Simulation summary

When an N atom (in C8H21HfN2; bonded to 2 C and Hf; one of 2 alike) of the adsorbed product of the step O-Hf(NEt2)3* → O-HfH(NEt2)2* + EtN=CHMe (earlier: Hf(NEt2)4 binds at O-H and loses NEt2 as HNEt2) on (101)-oriented α-cristobalite SiO$_{2}$ with a single-silanol surface concentration of 4.9 × 10¹⁴ cm⁻² (coverage 0.61 × 10¹⁴ cm⁻²) is calculated with HSE06 ΔSCF on r2SCAN+rVV10 geometries (remark: its lab check passed, but had no case like this; the product may have lower forms), the N 1s XPS binding energy referred to the vacuum level of the surface before adsorption and calibrated to a single measured peak is 402.69 eV.

We ran PBEsol ΔSCF on r2SCAN+rVV10 geometries on a surface N atom (bonded to H and Si, and to Si of the adsorbate; donating an H bond to N; level with the adsorbate-free surface's top heavy atom) beside the adsorbed product of the step N-H* + Si2H6 → N-SiH3* + SiH4 on β-Si3N4(0001) with 6.0 NH2 and 6.0 NH per nm² (coverage 0.67 per nm²) (remark: its lab check passed, but had no case like this; the product may have lower forms) and found that its N 1s XPS binding energy referred to the vacuum level of the surface before adsorption and calibrated to a single measured peak is 401.60 eV and its N 1s binding energy shift relative to the substrate peak is 1.05 eV.